Simulation summary

With HSEsol+SOC, we obtain for NiPdZn<sub>10</sub> [Imm2] (remark: doubtful: it includes the strain energy of another functional's geometry) an enthalpy of mixing ΔH<sub>mix</sub> from the P-62m end members PdZn<sub>5</sub> and NiZn<sub>5</sub> of 1.757 meV per atom.